Computed values

- monoclinic W2Mo3S2Se8 (Cm), 2D sheet, 2-layer slab: r2SCAN+D3(BJ)-ATM hole mass (harmonic mean over directions) 1.308 m_e
- tetragonal Ag3SbO4 (P4122): HISS hole mass (harmonic mean over directions) 1.945 m_e
- monoclinic Sr5CaSSe3Te2 (Cm): DFT-r2SCAN hole mass (harmonic mean over directions) 0.453 m_e, energy of mixing from Ca6SSe3Te2 and Sr6SSe3Te2 in the C2/m structure 14.85 meV/atom
- K2NaH3Cl6 (C2/m): TM (remark: doubtful) hole mass (harmonic mean over directions) 1.606 m_e
- monoclinic GaAl2In2BP6 (Cm): DFT-PBEsol hole mass (harmonic mean over directions) 0.305 m_e
- trigonal magnesium cadmium zinc sulfide MgCd3Zn2S6 (P31m): EV93 hole mass (harmonic mean over directions) 0.605 m_e
- monoclinic Al4Se5S (Cm): DFT-HSE06 hole mass (harmonic mean over directions) 1.020 m_e, energy of mixing from Al2S3 and Al2Se3 in the Imm2 structure 1.270 meV/atom
- hexagonal Ba2TlPCl2 (P-6m2): DFT (LDA) (remark: doubtful) hole mass (harmonic mean over directions) 1.077 m_e
- monoclinic cadmium zinc telluride Cd4ZnTe5 (Cm): DFT-r2SCAN hole mass (harmonic mean over directions) 0.213 m_e
- Ga8Te3Se5 (Cm): rVV10 (remark: doubtful: the gap is so narrow that the bands may be inverted) hole mass (harmonic mean over directions) 0.175 m_e
- triclinic Na3Cu3P2Se7S (P1): DFT-PBEsol hole mass (harmonic mean over directions) 0.744 m_e, energy of mixing from Na3Cu3P2S8 and Na3Cu3P2Se8 in the P1 structure -0.427 meV/atom
- tetragonal Cs5HF4 (I4/m): PBEsol+D3(BJ) (remark: doubtful) hole mass (harmonic mean over directions) 1.681 m_e
- monoclinic MgAg2SiTe3S (Cm): DFT-PBEsol (remark: doubtful) hole mass (harmonic mean over directions) 0.518 m_e
- monoclinic Ir2SbAsS2 (P21): DFT-r2SCAN hole mass (harmonic mean over directions) 0.508 m_e, energy of mixing from IrSbS and IrAsS in the P213 structure 33.55 meV/atom
- orthorhombic calcium carbide Ca2C3 (Pnnm): TASK hole mass (harmonic mean over directions) 1.329 m_e
- trigonal rubidium potassium rhodium chloride Rb2KRhCl6 (P-3m1): DFT-PBEsol (remark: doubtful) hole mass (harmonic mean over directions) 4.615 m_e